Calculations on the reaction W((CH3)3CN)2(N(CH3)2)2(g) + 6 O2(g) → W(s) + 12 CO(g) + 15 H2(g) + 2 N2(g) with r²SCAN+rVV10//rev-vdW-DF2 (remark: this method missed its lab check, putting depositions too far uphill) yield an electronic reaction energy of -0.59 eV, a reaction free energy with each gas at 1 bar (200 °C) of -18.61 eV, a reaction free energy with each gas at 1 bar (300 °C) of -21.61 eV and a reaction free energy with each gas at 1 bar (400 °C) of -24.64 eV. With binary-encounter-Bethe (BEB) theory on Hartree-Fock orbitals with an ωB97M-V threshold, we obtain for gaseous PtCpMe3 (name: (cyclopentadienyl)trimethylplatinum) (remark: not checked against measurements) a total electron-impact ionization cross section at 70 eV of 25.8 Å², a total electron-impact ionization cross section at 100 eV of 25.1 Å², a total electron-impact ionization cross section at 200 eV of 20.0 Å², a total electron-impact ionization cross section at 500 eV of 11.8 Å² and a total electron-impact ionization cross section at 1000 eV of 7.14 Å². With PBEsol, we obtain for polar Pca2₁ HfO$_2$ containing Er on 6.25% of cation sites together with compensating O-site vacancies on 1.56% of O sites ((001) epitaxial film, biaxial strain of -2%, alloy modelled by one Hf$_{30}$Er$_2$O$_{63}$ SQS, spatially uniform switching via a tetragonal structure) (remark: the same calculation in r2SCAN+rVV10 missed its lab check; real films switch at far lower fields) an intrinsic coercive field from the path's steepest slope (forward) of 14.3 MV/cm and an intrinsic coercive field from the path's steepest slope (backward) of 10.8 MV/cm. With r2SCAN, we obtain for an In atom (bonded to 5 O at 2.05 to 2.31 Å) in In-Ga-Zn oxide (amorphous, 5:1:6 metal atomic ratio) (defect-free quenched configuration #5) (remark: such values missed their lab check, which had only other elements; a learned potential made the glass) a quadrupole coupling C_Q of ¹¹⁵In of -232 MHz and a field-gradient asymmetry η of 0.57. With r2SCAN, we obtain for F at the symmetric [1$\bar{2}$10] tilt grain boundary with (10$\bar{1}$3) boundary plane in hcp Ru (one impurity atom per 0.67 nm²) (remark: not checked against measurements; the host has moments that may be an artifact) a free-surface segregation energy from a substitutional site in bulk Ru (negative if bound) (solute left where the cleavage finds it) of -4.50 eV. Calculations on an O atom (bonded to 3 In and 1 Zn; 2.90 Å from the defect) at an O vacancy holding one H (charge -1; as H on metal; the missing O was bonded to 3 In and 1 Zn; nearest metals In at 1.8 Å, In at 2.3 Å, Zn at 2.7 Å, In at 3.7 Å and In at 3.8 Å) in amorphous In-Zn oxide (In:Zn = 2:1) with HSE06 on r²SCAN geometries (remark: such values missed their lab check; a learned potential made the glass; it may ionize in a larger cell; metals trap two of the electrons, and in HSE06 such forms are almost never as stable as charge +1; the sign means little, as η is near 1) yield a quadrupole coupling C_Q of ¹⁷O of 1.42 MHz. With rev-vdW-DF2//r²SCAN+rVV10, we obtain for the etch step (*O)2TiF2 + HF(g) → (*O)TiF3 + *OH (HF breaking the Ti-O back bond; once the site has reacted with 1 HF; Ti in place of the reacting Si atom; the site also has a dative bond to *OH) on α-cristobalite SiO2(101) with 4.9 single silanols per nm² (1.63 nm² cell) (remark: r2SCAN+rVV10 missed its lab check on barriers) a reverse barrier of 0.30 eV. With LAK on r²SCAN geometries, we obtain for W-doped InGaZnO$_4$ (R3m, 4% of Zn sites, 4.9×10²⁰ cm⁻³) (Ga and Zn in different layers, q = 0 dopant with periodic images, r2SCAN lattice of the undoped host, site point group 3m, no SOC) (remark: not checked against measurements) a share of the conduction band edge on W of 0.4 % and a spin splitting of the conduction band edge (minority minus majority) of 0.015 eV. Calculations on an O atom (bonded to 1 In, 1 Ga and 2 Zn; 3.15 Å from the defect) at an O vacancy holding two H (charge +2; as one H on metal and a hydroxyl; the missing O was bonded to 3 In and 1 Zn; nearest metals In at 2.2 Å, In at 2.4 Å, Zn at 2.5 Å, In at 3.1 Å and In at 3.2 Å) in In-Ga-Zn oxide (amorphous, 1:3:6 metal atomic ratio) with r2SCAN (remark: not checked against measurements; a learned potential made the glass; without the cell's charged background, about 0.2 eV higher per unit of positive charge; with the core hole its sign may differ) yield an initial-state O 1s binding-energy shift (relative to its element's mean in the defect-free film) of 0.74 eV and an initial-state O 1s binding-energy shift (relative to the same atom without the defect) of 0.59 eV. Calculations on a missing oxygen atom near the interface of o-HfO$_2$(100) on a-SiO$_2$ (5.8 Å into the orthorhombic HfO2 from interface 1, total charge 0, reaction: among the atoms of the O vacancy + H2, a step that breaks Hf-H and forms Hf-H and Hf-H) with HSE06 (remark: one path at one site in one model; a more direct path may be much lower; a doubtful saddle; no saddle lies above both ends; not checked against measurements) yield an energy of the transition state relative to the neutral site alone and H2 in the gas of -0.37 eV. Calculations on a Si vacancy near the interface of a HfO$_2$/SiO$_2$ stack on Si(110) (0.6 Å into the Si from interface 4, the lower (110) face of Si against SiO2, at a site bonded to 1 O + 3 Si, Fermi level at the VBM of Si, against Si) with r2SCAN (remark: one site in one model; includes a wider rearrangement of the stack; not converged with the cell's size; not checked against measurements) yield a formation energy (charge +2) of 3.13 eV and a formation energy (charge +1) of 3.18 eV. With r2SCAN, we obtain for an O atom (of a hydroxyl; neighbours Ga at 1.98 Å (which has 3 O), Ga at 2.14 Å (5 O), In at 2.26 Å (5 O); H at 0.973 Å; 0.97 Å from the defect) at interstitial H (charge -1; as a hydroxyl; nearest metals Ga at 2.4 Å, Ga at 2.7 Å, Ga at 2.7 Å, Zn at 2.7 Å and Zn at 2.7 Å) in In-Ga-Zn oxide (amorphous, 1:3:2 metal atomic ratio) (remark: such values missed their lab check; a learned potential made the glass; metals trap two of the electrons, and in HSE06 such forms are almost never as stable as charge +1; includes a lasting rearrangement of the glass) a quadrupole coupling C_Q of ¹⁷O of -5.67 MHz and a field-gradient asymmetry η of 0.44. With HSE06 on r²SCAN geometries, we obtain for an O atom (bonded to 4 In at 2.14 to 2.21 Å) in In-Ga-Zn oxide (amorphous, 2:1:1 metal atomic ratio) (defect-free quenched configuration #8) (remark: such values missed their lab check; a learned potential made the glass) a quadrupole coupling C_Q of ¹⁷O of 1.33 MHz. Calculations on the aqueous conversion of [La(SO4)2(H2O)7]⁻ (capped square antiprismatic, singlet, ligand bound by 2 sulfuryl O) to [La(SO4)2(H2O)6]⁻ (capped square antiprismatic, singlet, ligand bound by 3 sulfuryl O) (balanced by liquid water; ligand, in any protonation state: sulfate) with LC-ωPBE-D3(BJ)/SMD//B3LYP-D4 with no outer waters (remark: not checked against measurements) yield a standard Gibbs energy change at 25 °C of -8.8 kJ/mol. Calculations on the Y$_{\mathrm{Zr}}$ defect in zirconium mononitride [Fm$\bar{3}$m] with optB86b-vdW on r²SCAN geometries (remark: not checked against measurements) yield a solution energy (against bulk Y and bulk Zr) of 0.12 eV. With CCSD(T)//ωB97X-D3(BJ), we obtain for the gas-phase ion-pair formation e⁻ + SeMe(tBu) → SeMe⁻ + tBu⁺ + e⁻ (remark: not checked against measurements) a thermochemical threshold energy at 0 K of 7.63 eV.